RhAuS₂ in R-3m by SevenNet-l3i5 (machine-learned potential) => bulk modulus 106 GPa
YZn2 in Imma by HSE06 => bulk modulus 67 GPa